Computed values

[r2SCAN with HSE06 band edges] MgIr2 contact to ZnO(000-1) (remark: this method failed its lab check): barrier height ΦBn = -0.14 eV, barrier height ΦBp = 2.64 eV